Simulation summary

According to DFT (r2SCAN), Na4Mn2P2O (I4mm) has a largest atom-resolved magnetic moment of 3.77 μB, a spontaneous magnetization of 0.00 T and a ferromagnetic stabilization energy relative to the lowest competing magnetic order of -541 meV per magnetic atom.